According to rev-vdW-DF2//r2SCAN+rVV10, the etch step (*Si)2(*SiH)Si(CH3) + H2O(g) → (*Si)2Si(CH3)(OH) + *SiH2 (H2O breaking the Si-Si dimer bond) on Si(100)-2×1 with the dangling bond of every dimer atom saturated by one H (1.18 nm² slab model) (remark: r2SCAN+rVV10 missed its lab check on barriers) has an activation energy from the adsorbed state of 1.46 eV, a TS energy relative to isolated reactants of 1.28 eV, a reverse activation energy of 1.88 eV and an overall Ea (max. rise from any state to a later state) of 1.46 eV.

According to HSE06-D3(BJ)//r2SCAN+rVV10, the reaction Ge2H6(g) → GeH3* + GeH3* (dissociative adsorption) at two neighbouring rebonded atoms at a step's foot (bare Ge and bare Ge) on otherwise hydrogen-covered silicon (001)-(2×1) surface with SB steps in the rebonded configuration (lateral cell area of 4.73 nm²) (remark: r2SCAN+rVV10 missed its lab check on barriers) has an activation energy from the adsorbed state of 0.53 eV, an ETS relative to separated reactants of -0.18 eV and a reverse activation energy of 2.43 eV.

At the HSE06-D3(BJ)//r2SCAN+rVV10 level, the reaction O-H* + SiMe3(OEt) → O-SiMe3* + EtOH (first ligand exchange) on α-cristobalite SiO2(101) with single silanols (one OH per surface Si) at 4.9 per nm² (lateral cell area of 1.63 nm²) (remark: r2SCAN+rVV10 missed its lab check on barriers) shows an activation energy from the adsorbed state of 1.35 eV, an ETS relative to separated reactants of 0.42 eV, a ΔE‡_rev (adsorbed products) of 1.83 eV and an Ea,overall incl. desorption (largest energy increase from any state to a later one) of 1.35 eV.

At the HSE06-D3(BJ)//r2SCAN+rVV10 level, the etch step (*N)SiF3 + HF(g) + NH3(g) → *NH + NH3(g) + SiF4(g) (HF breaking the last Si-N back bond, with NH3 as the proton's relay; once the site has reacted with 2 HF) on β-Si3N4(0001) with 6.0 OH and 6.0 NH per nm² (1.50 nm² cell) (remark: r2SCAN+rVV10 missed its lab check on barriers; a lower adsorbed state, with the proton already passed, may exist; a proton is already shared or passed in the adsorbed state; the surface is metastable, as it has a lower form) shows an activation energy from the adsorbed state of 1.37 eV.